DFT results

r2SCAN gives CaLaNiH5 (space group I4mm) a ρ_calc of 4.57 g/cm^3, a cohesive energy of the solid of 3.36 eV per atom and a DOS(EF) of 0.106 per eV per atom.
r2SCAN+rVV10 gives Ba3NbN3 (space group P63/m) a computed band gap of 0.7 eV.